| Compound | Symmetry | System | Functional | Remark | Result | experimental value |
|---|---|---|---|---|---|---|
| VAu2 | Cmcm | -1.5% biaxial strain in the (001) plane, other dimensions held | PBEsol | doubtful: the cells may differ in a second way, such as a distortion that only some of them made, so their differences needn't come from the stated change | density of states within about 0.4 eV of the Fermi level 0.926 states/eV per atom | - |
| Ba$_2$OTe | P4/nmm | under biaxial strain of -3% in the (001) plane | HSE06 | - | calculated smallest direct gap 2.558 eV; median energy of the optical transitions 6.607 eV; energy relative to the unstrained cell 20.49 meV/atom; mean in-plane stress, positive in tension -3.504 GPa | unstrained Ba2OTe (P4/nmm): optical gap 3.0 eV (approximate value) |
| Co$_2$Ga$_2$La | P4/nmm | - | r2SCAN | - | density of states within about 0.2 eV of the Fermi level 0.619 states/eV per atom | - |
| CoTa | P4/nmm | lattice parameters set to TaRh values | r2SCAN | - | mean distance to the nearest neighbour 2.688 Å; mean distance from the Co site to its 14 nearest neighbours 2.909 Å | - |
| AuMn$_3$N | P$\bar{4}$m2 | (110) plane strained biaxially by +3%, remaining dimensions unchanged | PBEsol | - | magnetic moment 0.0 μB/atom | - |
| FeNbTi$_3$ | C2/m | pressurized to 2 GPa | r2SCAN | - | density of states within about 0.2 eV of the Fermi level 0.951 states/eV per atom | - |
| CsS$_2$Sc | P6$_3$/mmc | pressurized to 1 GPa | HSE06 | - | electron effective mass 0.51 m_e | - |
| In3BN2P2 | P3m1 | at 6 GPa | AM05 | - | volume 16 Å³/atom | - |